Calculated properties

According to SevenNet-0 (machine-learned potential), Bi$_2$ZnTi$_6$ (space group P$\bar{6}$2m) has a ΔE$_f$ of -0.21 eV/atom.
According to mBEEF, Ba2CdBr6 (space group P-31m) (remark: doubtful: it includes the strain energy of another functional's geometry) has a ΔE$_f$ of -2.01 eV/atom.
According to PBEsol, ScAgS$_2$ (space group P3m1) has a ΔE$_f$ of -1.26 eV/atom.
According to SevenNet-l3i5 (machine-learned potential), Be$_2$Cd$_3$Te$_5$ (space group R3m) has a ΔE$_f$ of -0.36 eV/atom.
According to PET-MAD-S 1.6 (machine-learned potential), Nb$_6$C$_3$N (space group R3) has a ΔE$_f$ of -0.81 eV/atom.
According to PBEsol, SnGa$_2$Te (space group I$\bar{4}$2d) has a ΔE$_f$ of -0.11 eV/atom.
At the vdW-DF2 level, PbHg$_3$Te$_4$ (space group Pm$\bar{3}$m) shows a ΔE$_f$ of -0.11 eV/atom.
At the HSE06 level, Mg2Co2Ge (space group P4/mbm) (remark: doubtful) shows a ΔE$_f$ of -0.04 eV/atom.
According to PET-MAD-S 1.6 (machine-learned potential), ScPt2Hg (space group P4/mmm) has a ΔE$_f$ of -0.81 eV/atom.
According to AM05, Ba4SrCdN2Bi2 (space group Cmmm) has a ΔE$_f$ of -0.86 eV/atom.
According to PET-OMat-S (machine-learned potential), VPb$_3$N$_3$ (space group Cmcm) has a ΔE$_f$ of 0.19 eV/atom.
According to MS-PBEl, TaCoCu2Al4 (space group P4/mmm) (remark: doubtful: it includes the strain energy of another functional's geometry) has a ΔE$_f$ of -0.20 eV/atom.
At the LDA level, HfCo$_2$Ge$_2$ (space group I4/mmm) (remark: doubtful: it includes the strain energy of another functional's geometry) shows a ΔE$_f$ of -0.47 eV/atom.
At the HSE06 level, Zr3TiSe8 (space group P-43m) shows a ΔE$_f$ of -1.19 eV/atom.
According to SevenNet-0 (machine-learned potential), AlZnCo$_2$Rh$_2$Ti$_2$ (space group P$\bar{4}$m2) has a ΔE$_f$ of -0.71 eV/atom.
According to MS1, SnZrMo$_2$S$_8$ (space group P2/m) (remark: doubtful: it includes the strain energy of another functional's geometry) has a ΔE$_f$ of -0.69 eV/atom.